{"compound": "beta-BiNbO4", "system": "T = 300 K", "method": "DFT-r2SCAN", "κph [W/(m·K)]": 1.9, "lattice thermal conductivity κ_pure of isotopically pure material [W/(m·K)]": 1.9, "lattice thermal conductivity of a polycrystal with 100 nm grains [W/(m·K)]": 1.6, "lattice component of thermal diffusivity [mm²/s]": 0.79, "volumetric heat capacity at constant volume [MJ/(m³ K)]": 2.39, "heat-capacity-weighted relative anharmonic linewidth (% of phonon frequency)": 4.2}
{"compound": "In2SbP", "space_group": "I-42d", "method": "r2SCAN and r2SCAN+rVV10", "max. polar LO freq. [cm-1]": 327}